Within DFT-HSE06, La$_{\mathrm{Mo}}$ in rhombohedral molybdenum disulfide (remark: the carriers may be the host's own; may be too deep; less sure for a partly filled d or f shell; a lower state may be missing; not checked against measurements) is found to have a (−1/0) level relative to the valence band maximum of 0.12 eV, a (−1/0) level's depth below the conduction band minimum of 1.22 eV, a (−2/−1) level relative to the valence band maximum of 0.60 eV and a (−2/−1) level's depth below the conduction band minimum of 0.74 eV.